Crystal & Space group & Case & Theory & Remark & Result \\
\hline
CaGa2Se4 & I422 & - & HLE17 & - & mean electron effective mass 0.38 m_e \\
Zr$_6$Si$_2$Al & No. 189 & - & DFT (r2SCAN) & - & phonon-limited resistivity at 300 K 101.7 μΩ cm \\
CsNaMoCl$_6$ (cesium sodium molybdenum chloride) & No. 149 & +2.4% biaxial strain in the (0001) plane & DFT (r2SCAN) & - & lowest optical phonon at the zone centre (negative if imaginary) 19.33 cm⁻¹ \\
RbNaMgO2 & C2/c & - & hybrid DFT (HSE06) & - & calculated band gap 4.26 eV \\
Mg$_2$ScSn intermetallic & No. 123 & at 4 GPa & HISS & - & calculated band gap 0.00 eV \\
Pb$_3$MgSe$_2$Te$_2$ & No. 160 & +2% biaxial strain in the (10-10) plane & DSH+SOC & - & calculated smallest direct gap 0.662 eV \\
MgC2 & P42/mnm & +1.6% biaxial strain in the (110) plane, other dimensions held & DFT (r2SCAN) & - & mean distance to the nearest neighbour 1.559 Å; shortest distance from C to its first shell of neighbours 1.246 Å; longest distance from C to its first shell of neighbours 1.249 Å \\
Ga$_3$AlPAs$_3$ & No. 156 & +2% biaxial strain in the (0001) plane & mBEEF & - & volume 23.2 Å³/atom \\
L21 ScCu$_2$Ga & - & - & DFT-PBEsol & - & formation energy -0.41 eV/atom \\
CsAuCdSe2 & Cmme & - & DFT (r2SCAN) & - & static dielectric constant 10.2 \\
antiperovskite Sr$_3$SnO & - & -0.8% uniaxial strain along [001] & DFT (r2SCAN) & without LO-TO splitting & highest zone-center phonon frequency 264 cm-1 \\
MoNi2Ru & P4/mmm & - & DFT (LDA) & - & calculated band gap 0.00 eV \\